We ran PBEsol on a freestanding sheet of Bi$_{2}$GeTe$_{4}$ and found that its EA is 4.23 eV.
We ran PBE0@PBE on a sheet of CaHCl and found that its EA is 1.40 eV.
We ran optB88-vdW on a freestanding sheet of zirconium disulfide and found that its EA is 5.58 eV.
We ran HSE06 on a freestanding sheet of Ge$_{2}$SSe (under an in-plane biaxial strain of +1.5%) and found that its EA is 3.16 eV.
When a freestanding sheet of MoO$_{6}$Te (under an in-plane biaxial strain of +4.5%) is calculated with PBEsol (remark: doubtful), the EA is 7.41 eV.
When a freestanding sheet of InSb$_{3}$Te$_{6}$ is calculated with PBEsol+D3(BJ) (remark: doubtful), the EA is 4.68 eV.
When a sheet of WMoO6 (+1% biaxial strain in its plane) is calculated with PBE (remark: doubtful), the EA is 8.57 eV.
We ran PBEsol on a freestanding sheet of bismuth selenide and found that its EA is 4.51 eV.
We ran HSE06@PBE on a freestanding sheet of Hf$_{2}$Pt$_{2}$S$_{5}$Se$_{3}$ (under an in-plane biaxial strain of +1.5%) and found that its EA is 4.51 eV.
When a freestanding sheet of Mo$_{2}$NbReS$_{8}$ (under an in-plane biaxial strain of +1%) is calculated with PBE, the EA is 4.60 eV.
We ran PBE on a freestanding sheet of Bi$_{3}$SbTe$_{6}$ (under an in-plane biaxial strain of -2.4%) and found that its EA is 3.90 eV.
When a sheet of InGaSe2 is calculated with r2SCAN+D4 (remark: doubtful), the EA is 4.30 eV.
When a freestanding sheet of aluminum chloride (under an in-plane biaxial strain of +2%) is calculated with LDA, the EA is 2.60 eV.
We ran HSE06 on a freestanding sheet of GaSSeTl (remark: doubtful) and found that its EA is 4.59 eV.
We ran PBE on a sheet of PbO (on the lattice of SnO) and found that its EA is 1.87 eV.
We ran HSE06@PBE on a sheet of Hf2ZrS2Se4 (+2% biaxial strain in its plane) and found that its EA is 4.59 eV.
When a sheet of HfSn3S8 (+2% biaxial strain in its plane) is calculated with PBEsol, the EA is 5.97 eV.
When a freestanding sheet of titanium disulfide is calculated with r2SCAN, the EA is 5.79 eV.
We ran revPBE on a freestanding sheet of germanium monosulfide (under an in-plane biaxial strain of +1.2%) and found that its EA is 3.11 eV.
We ran HSE06@PBE on a freestanding sheet of tin monosulfide and found that its EA is 2.99 eV.
When a sheet of PbSeO3 (-1.5% biaxial strain in its plane) is calculated with r2SCAN+SOC, the EA is 2.19 eV.
When a sheet of WSeTe is calculated with r2SCAN, the EA is 3.61 eV.
When a freestanding sheet of InSbTe$_{3}$ is calculated with PBEsol (remark: doubtful), the EA is 4.58 eV.
We ran PBE+D4 on a freestanding sheet of Ga$_{2}$SSe (remark: doubtful) and found that its EA is 3.82 eV.